DFT results

single layer of In₂S₃ adopting an α-In₂Se₃-type lattice, at -2% biaxial strain, uniform polarization reversal at fixed lattice, starting with the fourfold metal below and sixfold above, s is the path length over all atoms | r2SCAN+rVV10 (remark: not checked against measurements) | height of the middle anion above the metals' mean at s = 2.82 Å 0.00 Å | height of the middle anion above the metals' mean at s = 3.26 Å -0.06 Å | height of the middle anion above the metals' mean at s = 3.61 Å -0.14 Å | height of the middle anion above the metals' mean at s = 4 Å -0.23 Å | height of the middle anion above the metals' mean at s = 4.42 Å -0.30 Å | height of the middle anion above the metals' mean at s = 4.93 Å -0.35 Å